α-cristobalite SiO2(101) with 4.9 Q³ silanols/nm², surface O atom (bonded to Si, and to Hf of the adsorbate; 0.4 Å below the adsorbate-free surface's top heavy atom) beside the adsorbed product of the step O-HfCl3* + MeNH2 → O-HfCl2(NHMe)* + HCl (earlier: HfCl4 binds at O-H and loses Cl as HCl), adsorbed at an areal density of 0.61/nm² by r²SCAN+rVV10 (remark: the product may have lower forms) -> interatomic distance between bonded O and Si atoms 1.61 Å, O–Hf bond length to the adsorbate 1.94 Å